Calculated properties

## adlayer of RhCp on Si-terminated MnP-type RhSi(011) (axes b < a < c), surface cell area 1.58 nm²
rev-vdW-DF2 results
work function at an adsorbate density of 0.6 nm⁻²: 4.32 eV
adsorbate Bader charge, averaged over the adlayer, at 0.6 adsorbates/nm²: -0.23 e
work function at an adsorbate density of 1.3 nm⁻²: 4.10 eV
adsorbate Bader charge, averaged over the adlayer, at 1.3 adsorbates/nm²: -0.28 e
work function at an adsorbate density of 1.9 nm⁻²: 3.97 eV
adsorbate Bader charge, averaged over the adlayer, at 1.9 adsorbates/nm²: -0.30 e

## β-Si3N4(0001) with 6.0 NH2 and 6.0 NH per nm², etch step (*N)2(*NH)SiF + PF5(g) → (*N)2SiF2···*NH(PF4) (PF5 adding across the Si-N back bond (to *NH)), 1.50 nm² cell
HSE06-D3(BJ)//r2SCAN+rVV10 results
remark: other bonds change too; the saddle covers only a later part of the step
calculated thin-slab band gap including surface states at the transition state: 3.30 eV

## Zn(C2H5)2* + MoO2F2* → Zn(C2H5)2F* + MoO2F* on Mo(110)
harmonic transition-state theory on RPBE//rev-vdW-DF2 results
remark: a bond is so stretched that an adsorbate may be little more than its pieces; a lower path, on which other bonds change too, may exist; only an estimate, as no saddle converged
log10 of the reverse reaction rate per site in s⁻¹ at unit coverages and 300 °C: 7.8

## CH3C(CH3)OH on Ir(111)
RPBE//rev-vdW-DF2 results
remark: the same calculation in rev-vdW-DF2 missed its lab check
formation energy taking CH4(g), H2O(g) and H2(g) as reference states: 3.25 eV

## one Ta atom on free-standing monolayer 1T-SnS2 with two S vacancies, one in each face and as close as they can be
HSE06+rVV10 on r2SCAN+rVV10 geometries results
remark: not checked against measurements; a trap on the path costs more to leave
ΔE‡ for passage through the sheet, relative to the landing site: 1.07 eV

## InEt3 adsorbed on bare Cu(111), coverage 0.67 per nm², intact
rev-vdW-DF2 results
remark: at best metastable, as a reacted form is lower in r2SCAN+rVV10
closest bonding distance of adsorbate In to surface Cu: 2.83 angstrom

## bare amorphous InGaZnO4, surface O atom (bonded to 2 Ga, and to Zn of the adsorbate; 0.4 Å below the adsorbate-free surface's top heavy atom) beside intact adsorbed ZnEt2, coverage 0.86 per nm²
HSE06 ΔSCF on r2SCAN+rVV10 geometries results
remark: its lab check passed, but had no case like this; one small patch, and a learned potential made the glass; at best metastable, as a reacted form is lower
O 1s binding energy (referenced to the vacuum level of the adsorbate-free surface, calibrated to one measured line): 536.53 eV
O 1s core-level shift with respect to the substrate line: 0.48 eV

## gas-phase silylation WH2Cp2 + Si2H6 → WH(SiH3)Cp2 + SiH4
PW6B95-D3(BJ)//ωB97X-D3(BJ) results
remark: not checked against measurements; a lower saddle may exist
enthalpy barrier at 298 K with respect to the free reactants on the singlet potential energy surface: 165.6 kJ mol⁻¹

## InAl7N8 in No. 8, Ni at the In position, alloy with an ordered atomic arrangement
r²SCAN results
closest nickel–nitrogen distance, charge state -1: 1.99 angstrom
off-center distance of the Ni dopant, charge state -1: 0.05 angstrom

## Ge, substitutional Pd
r2SCAN with HSE06 band edges results
remark: an unsure finite-size correction; such peaks were too low in GaN; this method missed its lab check on levels
photoluminescence peak energy for radiative recombination of a valence-band hole with the defect in charge state -1: 0.35 eV

## lone Rh adatom on Rh(111) strained biaxially by −3%
RPBE results
remark: not checked against measurements
lowest-barrier direction's hop activation energy: 0.144 eV

## α-cristobalite SiO2(101) with 4.9 single silanols per nm², etch step (*O)3SiF + CH2F2(g) → (*O)2SiF2 + *OCH2F (CH2F2 breaking the Si-O back bond), 1.63 nm² cell
ωB97M-V//r2SCAN+rVV10 results
remark: r2SCAN+rVV10 missed its lab check on barriers
energy barrier from the adsorbed state: 2.77 eV
TS energy relative to separated reactants: 2.39 eV
barrier height for the reverse reaction: 2.17 eV

## isolated neutral Zn–Ag atom pair, lowest state found, referenced to the free atoms
scalar-relativistic LDA results
remark: not checked against measurements
interatomic potential energy U(r) at r = 1.3 Å: 38.45 eV
interatomic potential energy U(r) at r = 1.4 Å: 23.86 eV
interatomic potential energy U(r) at r = 1.5 Å: 14.61 eV
interatomic potential energy U(r) at r = 1.6 Å: 8.716 eV
interatomic potential energy U(r) at r = 1.8 Å: 2.562 eV
interatomic potential energy U(r) at r = 2 Å: 0.131 eV

## Cl/Mo5Si3(110) adlayer system with atomic Cl on the Si termination, surface cell area 1.01 nm²
optB88-vdW//rev-vdW-DF2 results
remark: not checked against measurements; the surface itself rearranges; at best metastable in rev-vdW-DF2
mean reaction energy per adsorbate for forming the adlayer from Cl2(g), at 10.9 nm⁻²: -1.63 eV

## amorphous In-Ga-Zn oxide (In:Ga:Zn = 1:3:2), hydroxyl's O at interstitial H (charge -1; with two electrons trapped on metals)
HSE06 on r2SCAN geometries results
remark: such values missed their lab check; a learned potential made the glass; some sites may ionize in a larger cell; some sites include a lasting rearrangement of the glass; most sites are probably less stable than at charge +1
average absolute ¹⁷O quadrupole coupling constant C_Q for 21 sites: 5.84 MHz
¹⁷O NMR quadrupolar coupling magnitude abs(C_Q), lowest of 21 sites: 2.19 MHz
maximum absolute nuclear quadrupole coupling constant C_Q of oxygen-17 among 21 sites: 7.24 MHz
standard deviation (1σ) of the magnitude of the ¹⁷O quadrupolar coupling constant C_Q over 21 sites: 1.23 MHz
mean magnitude of the ¹⁷O quadrupolar coupling constant C_Q over the 7 sites coordinated by 1 Ga and 1 Zn: 6.37 MHz
size of the quadrupole coupling C_Q of ¹⁷O (mean over the 3 sites where it's bonded to 1 In, 1 Ga and 1 Zn): 4.57 MHz

## titanium adatom layer on the silicon-terminated (111) surface of TiSi2 in the C54 structure, surface cell area 1.36 nm²
optB88-vdW//rev-vdW-DF2 results
remark: not checked against measurements; the surface itself rearranges; lies above a mixture of thinner and denser layers in rev-vdW-DF2; the program warned about an electronic state; may be far too high, as forms that rebuild the surface were set aside
ΔE_f per adsorbate at 5.9 nm^-2 vs. Ti(s), mean: -0.15 eV